DFT results

[r2SCAN] LaY3 (space group No. 194): volume = 35.3 Å³ per atom
[r²SCAN+rVV10] Ag2SnTe3 (space group No. 43): volume = 32.9 Å³ per atom
[r²SCAN+rVV10] Rb3Ac2ThS6 (space group C2/m): volume = 30.9 Å³ per atom
[r2SCAN] Ca2PdAl3 (space group P63/mmc): volume = 20.1 Å³ per atom
[r2SCAN] Sr2MgRh3Zn4 (space group No. 115): volume = 19.5 Å³ per atom
[r2SCAN] La3Ni4In4 (space group No. 71): volume = 21.3 Å³ per atom
[r2SCAN] TiRh2Sn2 (space group Pmmn): volume = 18.4 Å³ per atom
[r²SCAN+rVV10] Sr3Sc2HfAs6 (space group C2/m): volume = 24.8 Å³ per atom
[r2SCAN] SrLaNi8B2 (space group P6/mmm): volume = 12.8 Å³ per atom
[r2SCAN] Nb3Ge2 (space group No. 127): volume = 16.7 Å³ per atom
[r2SCAN] Mg2NbPt3Sb3 (space group No. 9): volume = 20.7 Å³ per atom
[r²SCAN+rVV10] RbKIn2I4 (space group P2/m): volume = 43.8 Å³ per atom
[r2SCAN] BaPdSi4 (space group No. 12): volume = 20.5 Å³ per atom
[r2SCAN] Y2RhAl3 (space group No. 194): volume = 19.2 Å³ per atom
[r2SCAN] Na3LiTh2S6 (space group No. 12): volume = 23.8 Å³ per atom
[r2SCAN] Yb4YO(BO3)3 (space group Cm): volume = 12.5 Å³ per atom